Simulation summary

Q: What does rev-vdW-DF2 give for the Si-terminated (021) surface of C49-TiSi2 containing one Sn-on-Ti point defect at a depth of 1.3 Å (setting a < c < b, Sn not retained on the lattice site) (remark: this method missed its lab check on pure metals; the real surface would probably be partly covered by its own adatoms)?
A: The substitution energy (Sn taken from solid α-Sn, Ti returned to solid Ti) is 2.24 eV.

Task: estimate the BEEF-vdW on rescaled rev-vdW-DF2 geometries result for Ir substituting for one Si atom in the top layer of the Ni/Si-terminated NiSi(010) surface (lattice constants ordered b < a < c) (remark: the same calculation in rev-vdW-DF2 missed its lab check on pure metals; a host atom moved far off its site).
Answer: substitution energy (Ir taken from solid Ir, Si returned to solid Si) 1.05 eV and segregation energy (from the like site 5.0 Å deep, negative if this site is favored) -1.11 eV

Task: estimate the r2SCAN+rVV10 on rescaled rev-vdW-DF2 geometries result for Al/Ru-terminated RuAl(110) with one Al atom 4.2 Å below the surface replaced by In (remark: the same calculation in rev-vdW-DF2 missed its lab check on pure metals; the slab may have a lower magnetic state).
Answer: substitution energy (In taken from gaseous InH3 minus 3/2 H2, Al returned to solid Al) 0.04 eV

Task: estimate the BEEF-vdW on rescaled rev-vdW-DF2 geometries result for ε-TaN(10-11), N-terminated, with one N at 0.8 Å depth replaced by S (S moves off-site on relaxation) (remark: the same calculation in rev-vdW-DF2 missed its lab check on pure metals).
Answer: substitution energy (S taken from gaseous H2S minus H2, N returned to gaseous NH3 minus 3/2 H2) -0.69 eV and segregation energy (from the like site 4.8 Å deep, negative if this site is favored) -3.40 eV

Q: What does r2SCAN+rVV10 on rescaled rev-vdW-DF2 geometries give for the (100) face of rhodium with one scandium atom incorporated substitutionally in its first atomic layer (remark: the same calculation in rev-vdW-DF2 missed its lab check on pure metals)?
A: The substitution energy (Sc taken from solid Sc, Rh returned to solid Rh) is -2.89 eV and the segregation energy (from the like site 3.7 Å deep, negative if this site is favored) is -0.90 eV.

Task: estimate the PBEsol on r2SCAN geometries result for bismuth in place of an tantalum atom in amorphous Ta75Si25 (mean of the per-site values) (remark: not checked against measurements; a learned potential made the glass).
Answer: substitution energy (against bulk Bi and bulk Ta) 2.46 eV

Q: What does BEEF-vdW on rescaled rev-vdW-DF2 geometries give for one Zr atom filling a monovacancy 1.2 Å beneath the Cu(110) surface (remark: the same calculation in rev-vdW-DF2 missed its lab check on pure metals)?
A: The substitution energy (Zr taken from solid Zr, Cu returned to solid Cu) is 0.22 eV and the segregation energy (from the like site 3.7 Å deep, negative if this site is favored) is -0.23 eV.

Q: What does RPBE on rescaled rev-vdW-DF2 geometries give for substitutional Mg at the Si site 3.8 Å below the Co/Si-terminated CoSi2(110) surface (remark: the same calculation in rev-vdW-DF2 missed its lab check on pure metals)?
A: The substitution energy (Mg taken from solid Mg, Si returned to solid Si) is 1.17 eV.

Task: estimate the BEEF-vdW on rescaled rev-vdW-DF2 geometries result for the Pd_Si defect in the topmost plane of the Si-terminated (110) surface of Mo3Si (remark: the same calculation in rev-vdW-DF2 missed its lab check on pure metals).
Answer: substitution energy (Pd taken from solid Pd, Si returned to solid Si) 1.19 eV and segregation energy (from the like site 3.2 Å deep, negative if this site is favored) -0.32 eV

Q: What does BEEF-vdW on rescaled rev-vdW-DF2 geometries give for the Ir_Ni defect 4.3 Å beneath the Al-terminated (100) surface of NiAl (remark: the same calculation in rev-vdW-DF2 missed its lab check on pure metals; the clean slab may be magnetic)?
A: The substitution energy (Ir taken from solid Ir, Ni returned to ferromagnetic solid Ni) is -0.43 eV.

Q: What does RPBE on r2SCAN geometries give for Mg on Ru's site in amorphous Ru50Zr50 (mean over sites) (remark: not checked against measurements; a learned potential made the glass)?
A: The substitution energy (against bulk Mg and bulk Ru) is 0.82 eV.

Task: estimate the DFT (r2SCAN) result for Y on Cu's site in amorphous Cu50Zr50 (mean over sites) (remark: not checked against measurements; a learned potential made the glass).
Answer: substitution energy (against bulk Y and bulk Cu) 1.56 eV

Q: What does BEEF-vdW on rescaled rev-vdW-DF2 geometries give for substitutional S at the Mo site 0.1 Å below the Mo/Si-terminated (110) surface of tetragonal MoSi2 (S moves off-site on relaxation) (remark: the same calculation in rev-vdW-DF2 missed its lab check on pure metals; metastable, as the impurity lies over 1 eV lower away from the site)?
A: The substitution energy (S taken from gaseous H2S minus H2, Mo returned to solid Mo) is 0.48 eV and the segregation energy (from the like site 4.6 Å deep, negative if this site is favored) is -4.64 eV.

Task: estimate the DFT (r2SCAN) result for potassium in place of an tantalum atom in amorphous Ru37Ta37N26 (mean of the per-site values) (remark: not checked against measurements; a learned potential made the glass; only 2 sites gave a value).
Answer: substitution energy (against bulk K and bulk Ta) 3.34 eV

Task: estimate the BEEF-vdW on rescaled rev-vdW-DF2 geometries result for W substituted for one N atom 4.3 Å below the TiN(100) surface (W moves off-site on relaxation) (remark: the same calculation in rev-vdW-DF2 missed its lab check on pure metals).
Answer: substitution energy (W taken from solid W, N returned to gaseous NH3 minus 3/2 H2) 10.62 eV

Task: estimate the r2SCAN+rVV10 on rescaled rev-vdW-DF2 geometries result for one Pd atom filling a monovacancy 1.4 Å beneath the Mo(100) surface (remark: the same calculation in rev-vdW-DF2 missed its lab check on pure metals).
Answer: substitution energy (Pd taken from solid Pd, Mo returned to solid Mo) 0.79 eV and segregation energy (from the like site 4.6 Å deep, negative if this site is favored) -0.11 eV

Q: What does RPBE on rescaled rev-vdW-DF2 geometries give for Zr in place of one W atom in the top plane of the W(110) surface (remark: the same calculation in rev-vdW-DF2 missed its lab check on pure metals)?
A: The substitution energy (Zr taken from solid Zr, W returned to solid W) is -1.12 eV and the segregation energy (from the like site 4.4 Å deep, negative if this site is favored) is -1.13 eV.

Q: What does RPBE on r2SCAN geometries give for gold in place of an tantalum atom in amorphous Ta40W35Si25 (mean of the per-site values) (remark: not checked against measurements; a learned potential made the glass; only 2 sites gave a value)?
A: The substitution energy (against bulk Au and bulk Ta) is 1.18 eV.

Task: estimate the rev-vdW-DF2 result for one Sn atom filling a monovacancy 4.4 Å beneath the Ru(10-11) surface (remark: this method missed its lab check on pure metals).
Answer: substitution energy (Sn taken from solid α-Sn, Ru returned to solid Ru) 0.78 eV

Q: What does BEEF-vdW on rescaled rev-vdW-DF2 geometries give for substitutional Rh at the Ti site 1.1 Å below the Si/Ti-terminated Ti5Si3(0001) surface (remark: the same calculation in rev-vdW-DF2 missed its lab check on pure metals)?
A: The substitution energy (Rh taken from solid Rh, Ti returned to solid Ti) is -0.28 eV and the segregation energy (from the like site 3.8 Å deep, negative if this site is favored) is -0.08 eV.

Q: What does DFT (r2SCAN) give for tin in place of an titanium atom in amorphous Ti47N33O20 (mean of the per-site values) (remark: not checked against measurements; a learned potential made the glass)?
A: The substitution energy (against bulk Sn and bulk Ti) is 5.50 eV.

Q: What does BEEF-vdW on rescaled rev-vdW-DF2 geometries give for one Ir atom filling a monovacancy 1.9 Å beneath the Pd(100) surface (remark: the same calculation in rev-vdW-DF2 missed its lab check on pure metals)?
A: The substitution energy (Ir taken from solid Ir, Pd returned to solid Pd) is 0.47 eV and the segregation energy (from the like site 3.9 Å deep, negative if this site is favored) is 0.04 eV.

Q: What does RPBE on rescaled rev-vdW-DF2 geometries give for the Nb_Si defect 5.4 Å beneath the Sc-terminated (010) surface of ScSi (axis convention c < a < b) (remark: the same calculation in rev-vdW-DF2 missed its lab check on pure metals)?
A: The substitution energy (Nb taken from solid Nb, Si returned to solid Si) is 3.51 eV.

Q: What does RPBE on rescaled rev-vdW-DF2 geometries give for the Ti_Zr defect 4.6 Å beneath the Si-terminated (021) surface of ZrSi2 (axis convention c < a < b) (remark: the same calculation in rev-vdW-DF2 missed its lab check on pure metals)?
A: The substitution energy (Ti taken from solid Ti, Zr returned to solid Zr) is 0.53 eV.